Relaxed structures from a DFT study of the aqueous cleavage of the Ti-N bond of Ti(OOH)(OH)2-NHTi(OH)3 (a cluster model of titanium nitride in peroxide) by HCl; 3 further explicit waters, its parts already together

They can include metastable forms and fragments. Learned potentials proposed many of the starting structures.

An intermediate (1 Cl, 14 H, 1 N, 10 O and 2 Ti atoms, singlet), relaxed in B3LYP-D4 in a continuum of water:
28
pbc="F F F"
O 1.417 2.696 -0.203
O 1.086 1.743 -1.226
Ti -0.967 1.015 -1.555
O -2.24 -0.378 -1.387
O -1.738 2.342 -2.135
N -1.044 1.212 0.584
Ti 0.037 -0.2 1.637
O 1.358 1.075 1.959
O 1.016 -1.297 0.591
O -0.442 -0.655 3.329
Cl 0.22 -0.038 -3.362
O 2.916 -0.028 -0.907
O 0.217 -2.731 -1.506
O -1.683 -1.42 0.982
H 1.46 2.138 0.627
H 3.642 0.329 -0.372
H -2.039 1.149 0.817
H -0.75 2.157 0.843
H 1.339 1.636 2.752
H 0.665 -1.9 -0.127
H -0.534 -1.556 3.679
H -0.699 -3.042 -1.425
H 1.854 1.062 -1.192
H 0.175 -2.015 -2.171
H 2.364 -0.559 -0.28
H -3.172 -0.214 -1.596
H -2.451 -1.37 1.573
H -2.007 -1.15 0.072

An intermediate (1 Cl, 14 H, 1 N, 10 O and 2 Ti atoms, singlet), relaxed in B3LYP-D4 in a continuum of water:
28
pbc="F F F"
O 2.496 -0.278 -1.535
O 1.318 -1.127 -1.476
Ti -0.03 0.058 -2.193
O 0.814 -0.644 -4.099
O -1.432 -0.808 -2.07
N -0.123 1.232 -0.442
Ti 0.717 0.765 1.449
O 2.304 0.731 0.949
O 0.939 -0.146 3.443
O 0.469 2.415 2.281
Cl -0.425 2.013 -3.511
O -2.245 -1.576 0.405
O 0.38 -1.353 1.039
O -1.698 0.505 2.099
H 2.534 0.097 -0.608
H 0.976 -1.6 -4.159
H -1.109 1.465 -0.291
H 0.322 2.124 -0.686
H -2.189 1.321 1.917
H 0.786 -1.105 3.468
H 1.206 3.042 2.347
H 0.813 -1.495 0.161
H -2.08 -1.357 -0.546
H -2.829 -2.349 0.42
H -0.569 -1.599 0.896
H 0.382 -0.383 -4.928
H 0.38 0.234 4.142
H -2.108 -0.183 1.528

An intermediate (1 Cl, 14 H, 1 N, 10 O and 2 Ti atoms, singlet), relaxed in B3LYP-D4 in a continuum of water:
28
pbc="F F F"
O 1.671 2.267 -0.935
O 1.313 1.242 -1.878
Ti -0.757 0.376 -2.062
O -2.092 -0.929 -1.689
O -1.514 1.579 -2.894
N -0.9 1.019 -0.044
Ti 0.054 -0.368 1.244
O 1.467 0.843 1.296
O 0.688 -1.395 -0.177
O 0.371 -1.425 2.701
Cl 0.448 -0.88 -3.711
O 3.012 -0.634 -1.317
O -1.219 0.717 2.69
O -1.813 -1.444 0.871
H 1.666 1.782 -0.057
H 2.256 -1.087 -0.862
H -1.901 1.114 0.15
H -0.509 1.958 0.071
H 2.254 0.664 1.835
H 0.322 -2.273 -0.369
H -0.045 -1.504 3.572
H -1.461 1.639 2.508
H 2.049 0.547 -1.783
H -0.956 0.686 3.624
H 3.236 -1.203 -2.069
H -2.989 -0.797 -2.03
H -2.572 -1.166 1.408
H -2.075 -1.328 -0.093

The products' complex (1 Cl, 14 H, 1 N, 10 O and 2 Ti atoms, singlet), relaxed in B3LYP-D4 in a continuum of water:
28
pbc="F F F"
O 1.217 0.792 1.513
O 2.223 1.564 0.832
Ti 0.513 2.279 0.579
O 1.709 3.519 -0.743
O 0.519 3.57 1.885
N 0.497 -3.494 -1.327
Ti -0.486 -2.27 0.292
O 0.232 1.128 -1.218
O -1.013 -1.193 -1.162
O 1.136 -1.824 0.949
Cl -1.259 3.727 -0.626
O -1.028 -3.898 0.943
O -1.579 -1.161 1.412
O -1.272 1.4 1.259
H -0.22 1.637 -1.909
H 1.082 -2.926 -1.946
H -0.17 4.248 1.957
H -0.173 -3.988 -1.924
H -1.067 -1.517 -2.073
H -0.254 0.248 -1.169
H -2.056 1.758 0.813
H -1.44 -4.613 0.434
H 1.105 -4.21 -0.919
H 2.402 3.071 -1.256
H 1.264 -0.851 1.127
H -1.677 -1.416 2.343
H 1.178 4.031 -1.378
H -1.382 0.389 1.315

The products' complex (1 Cl, 14 H, 1 N, 10 O and 2 Ti atoms, singlet), relaxed in B3LYP-D4 in a continuum of water:
28
pbc="F F F"
O -0.969 1.921 2.171
O 0.478 1.844 1.971
Ti -0.365 2.977 0.722
O 1.015 -0.589 0.913
O 0.356 4.604 1.083
N 0.788 -2.634 -0.913
Ti -0.731 -1.784 0.49
O 0.156 2.185 -0.887
O -2.062 -2.669 -0.43
O 2.425 0.565 -1.062
Cl -2.569 3.537 0.186
O -0.263 -3.086 1.701
O -1.66 -0.64 1.542
O -0.858 -0.329 -1.202
H 1.699 1.228 -1.1
H 0.849 -2.083 -1.772
H 0.312 5.38 0.501
H 0.54 -3.588 -1.188
H -1.985 -3.587 -0.733
H 0.073 2.68 -1.72
H -0.513 0.589 -1.074
H -0.012 -3.99 1.456
H 1.73 -2.678 -0.515
H 0.816 0.265 1.377
H 2.402 0.118 -1.922
H -1.492 0.307 1.775
H 1.604 -0.313 0.161
H -1.765 -0.232 -1.531

The reactants' complex (1 Cl, 14 H, 1 N, 10 O and 2 Ti atoms, singlet), relaxed in B3LYP-D4 in a continuum of water:
28
pbc="F F F"
O -1.467 1.857 0.006
O -0.209 1.928 0.745
Ti 0.338 1.589 -1.064
O -0.109 2.069 -2.784
O 2.064 1.122 -0.938
N -0.275 -0.398 -1.262
Ti -0.943 -1.723 0.273
O -1.059 -2.793 2.165
O -2.267 -0.413 0.759
O 0.718 3.78 -0.91
Cl 3.363 -0.93 0.961
O 0.989 -2.645 0.116
O -1.771 -2.851 -0.582
O 0.388 -0.454 1.986
H -1.878 0.947 0.323
H -0.725 2.775 -3.032
H 2.525 0.488 -0.329
H -1.075 -0.357 -1.903
H -0.815 -2.243 2.928
H -3.188 -0.58 0.507
H 1.121 4.102 -0.087
H 0.46 -0.88 -1.789
H 1.174 -3.152 -0.69
H 1.814 -2.128 0.331
H 1.202 4.202 -1.638
H -1.894 -3.234 2.389
H 1.352 -0.538 1.814
H 0.169 0.462 1.703

The reactants' complex (1 Cl, 14 H, 1 N, 10 O and 2 Ti atoms, singlet), relaxed in B3LYP-D4 in a continuum of water:
28
pbc="F F F"
O -1.338 2.452 -0.414
O -0.281 2.653 0.573
Ti 0.659 2.271 -1.033
O 0.742 3.645 -2.211
O 2.28 1.824 -0.468
N 0.134 0.496 -1.867
Ti -0.775 -1.122 -0.697
O 0.151 -0.025 1.472
O -2.178 0.094 -0.198
O -1.33 -2.536 0.777
Cl 3.239 -0.524 1.222
O 1.19 -1.923 -0.582
O -1.338 -2.002 -1.956
O -0.938 -1.734 3.256
H -1.741 1.498 -0.235
H 1.55 4.08 -2.527
H 2.671 1.113 0.109
H -0.575 0.681 -2.587
H -0.038 0.934 1.417
H -3.03 0.022 -0.655
H -1.118 -3.471 0.63
H 0.937 0.099 -2.365
H 1.604 -2.228 -1.405
H 1.907 -1.498 -0.035
H -1.22 -2.342 1.756
H 1.131 -0.097 1.524
H -1.75 -1.418 3.683
H -0.544 -0.943 2.815

The reactants' complex (1 Cl, 14 H, 1 N, 10 O and 2 Ti atoms, singlet), relaxed in B3LYP-D4 in a continuum of water:
28
pbc="F F F"
O -1.461 2.606 -1.028
O -0.787 3.166 0.133
Ti 0.618 2.342 -0.834
O 1.173 3.543 -2.069
O 2.042 1.948 0.174
N 0.316 0.584 -1.849
Ti -0.847 -0.947 -0.864
O -1.448 -2.238 0.69
O -2.348 0.252 -0.746
O 0.063 -2.498 2.838
Cl 2.466 -0.507 2.109
O 1.144 -1.72 -0.457
O -1.226 -1.944 -2.116
O -0.306 0.389 1.004
H -1.915 1.707 -0.763
H 2.103 3.758 -2.254
H 2.27 1.254 0.835
H -0.174 0.796 -2.724
H -1.684 -3.141 0.424
H -3.074 0.129 -1.377
H -0.372 -2.192 3.65
H 1.22 0.187 -2.124
H 1.64 -1.375 0.328
H 1.199 -2.688 -0.401
H 0.843 -1.911 2.732
H -0.889 -2.317 1.523
H -1.026 0.658 1.593
H 0.461 0.16 1.573
